{"compound": "corundum (Al2O3)", "system": "Cl-Y pair (Cl_O–Y_Al), charge state +1", "method": "r2SCAN", "Bader atomic charge at a single Al site (distance to defect centre: 3.1 Å) [e]": 2.49, "q_Bader(O) averaged over 2 atoms 3.4 Å from the defect center [e]": -1.67, "Bader atomic charge at a single O site (distance to defect centre: 3.5 Å) [e]": -1.66, "Bader atomic charge at a single O site (distance to defect centre: 3.7 Å) [e]": -1.67, "Bader atomic charge at a single O site (distance to defect centre: 3.8 Å) [e]": -1.67, "Bader atomic charge at a single O site (distance to defect centre: 3.9 Å) [e]": -1.67}